Simulation summary

Compound & Space group & Case & Functional & Result \\
\hline
ordered Ga0.4Al0.6As0.8Sb0.2 & R3m & - & DFT-PBEsol & E_f -0.32 eV atom⁻¹ \\
ordered Sn1.5Ge0.5SiN4 & Pm & neutral Sn vacancy (site 2 of 3), simulation box of 28 atoms & DFT-PBE & computed widest band gap in the vicinity of the Fermi level 0.374 eV; computed E_LUMO − E_HOMO 0.030 eV \\